TiPdSi2 (P21/m), (010) surface, 5.3 Å film by WC -> work function Φ 4.41 eV
aurostibite (gold diantimonide), (001) slab, 10.0 Å thick film by PBE+D4 -> work function Φ 4.24 eV
Mn₃Ir, (0001) thin film, ≈8-Å-thick layer by DFT-LDA -> work function Φ 5.33 eV
1T-titanium diselenide, free-standing 2D crystal, 5 layers thick by PBE+D3(BJ) -> work function Φ 5.33 eV